Calculations on an O atom (bonded to 1 In and 2 Ga; to 2 In and 2 Ga without the defect; 2.71 Å from the defect) at an O vacancy holding one H (charge -1; as H on metal; the missing O was bonded to 2 In and 2 Ga; nearest metals Ga at 2.1 Å, In at 2.4 Å, Ga at 2.4 Å, In at 2.8 Å and In at 3.2 Å) in InGaZnO$_4$ (amorphous, quench rate = 270 K/ps) with DFT (r2SCAN) (remark: such values missed their lab check; a learned potential made the glass; it may ionize in a larger cell; metals trap two of the electrons, and in HSE06 such forms are almost never as stable as charge +1; includes a lasting rearrangement of the glass) yield a quadrupole coupling C_Q of ¹⁷O of 3.18 MHz and a field-gradient asymmetry η of 0.74.